Simulation summary

| formula | space group | system | method | remark | surface energy [J/m²] |
|---|---|---|---|---|---|
| (110)-oriented Ba$_3$Pd$_2$Ge$_4$ surface | #12 | 15.9 Å thick film | GGA-PBEsol | - | 0.81 |
| Al5NAs4 | Cm | (010) surface, 7.7 Å film | HISS | doubtful: it includes the strain energy of another functional's geometry | 0.71 |